We ran r2SCAN+rVV10 on a surface Zr atom (bonded to 6 O, and to O of the adsorbate; 1.4 Å below the adsorbate-free surface's top heavy atom; one of 2 alike) beside reacted CF3COOH (split into C2F3O2 (on Zr) and H (on O)) on clean (-111)-oriented monoclinic ZrO2 surface (surface coverage 0.75 nm⁻²) (remark: other products may be lower) and found that its shortest Zr–O bond length is 2.06 Å, its largest bonded Zr–O distance is 2.21 Å and its d(Zr–O_ads) is 2.22 Å.